First-principles data

formula, symmetry, case, theory, remark, r²SCAN barrier height Eb for dissociative chemisorption of gaseous NH3 [eV]
Be2Al3As3Te2, R3m, (11-20) surface, r2SCAN, "on (11−20), with the saddle 0.73 eV below the gas", 0.00